Calculated properties

Within rev-vdW-DF2, the dissociation of Ta(N(CH3)2)(NH2)* into Ta(NH2)* and N(CH3)2* on N-terminated ε-TaN(10-11) (remark: this method missed its lab check) is found to have a forward activation barrier from the adsorbed reactant of 1.07 eV.
Within r²SCAN+rVV10//rev-vdW-DF2, cyclo[CH2CH2CH2CH2CH]* + * → cyclo[CH2CH2CH2CHCH]* + H* over Rh(111) (remark: the same calculation in rev-vdW-DF2 missed its lab check; the saddle is mainly another motion than the bond's breaking; the slab's lower magnetic state isn't used) is found to have a forward activation barrier from the adsorbed reactant of 0.22 eV.
Within RPBE//rev-vdW-DF2, SiIOCH(CH2N(CH3)2)(CH3)* → dmap* + SiI* on Si-terminated NiSi2(111) (dmap: 1-dimethylamino-2-propoxide) is found to have a forward activation barrier from the adsorbed reactant of 0.25 eV.
Within RPBE//rev-vdW-DF2, the reaction NiCp2* → Ni(Cp)* + (Cp)* on Ni/Si-terminated NiSi(111) (remark: the saddle has no imaginary mode on a rigid slab; the saddle is mainly another motion than the bond's breaking) is found to have a forward activation barrier from the adsorbed reactant of 1.57 eV and a TS energy vs. gas-phase reactant of 0.90 eV.
Mo(CH2CHCH2)2* → Mo(CH2CHCH2)* + CH2CHCH2* on Mo(110) was studied in rev-vdW-DF2 (remark: this method missed its lab check), where its forward activation barrier from the adsorbed reactant equals 1.01 eV.
Within RPBE//rev-vdW-DF2, the reaction CHC* → C2* + H* on Co(0001) is found to have a forward activation barrier from the adsorbed reactant of 1.31 eV.
IrAl(110), Al/Ir-terminated: cyclo[CCCH2CCHCHCHCH]* → cyclo[CCCH2CCCHCHCH]* + H* was studied in RPBE//rev-vdW-DF2, where its forward activation barrier from the adsorbed reactant equals 0.82 eV.
Within r²SCAN+rVV10//rev-vdW-DF2, Rh(PF3)2(ads) → Rh(PF3)(ads) + PF3(ads) on mixed-terminated (Al/Rh) RhAl(110) (remark: the same calculation in rev-vdW-DF2 missed its lab check; an earlier saddle may be higher) is found to have a forward activation barrier from the adsorbed reactant of 0.59 eV.
the reaction SiCl3F* → SiCl3* + F* on Si-terminated tetragonal MoSi2(112) was studied in rev-vdW-DF2 (remark: this method missed its lab check), where its forward activation barrier from the adsorbed reactant equals 1.06 eV and its TS energy vs. gas-phase reactant equals 0.68 eV.
Within RPBE//rev-vdW-DF2, surface decomposition of TiF4* to TiF3* + F* on the Si termination of TiSi2(111) in the C54 phase (remark: an earlier saddle may be higher) is found to have a forward activation barrier from the adsorbed reactant of 0.58 eV and a TS energy vs. gas-phase reactant of 0.68 eV.
CH3N(ads) → CH2N(ads) + H(ads) on Si-terminated NbSi2(10-12) was studied in rev-vdW-DF2 (remark: this method missed its lab check; the surface itself rearranges), where its forward activation barrier from the adsorbed reactant equals 0.91 eV.
Ni(CO)2* → Ni(CO)* + CO* on Ni(111) was studied in r²SCAN+rVV10//rev-vdW-DF2 (remark: the same calculation in rev-vdW-DF2 missed its lab check), where its forward activation barrier from the adsorbed reactant equals 0.20 eV.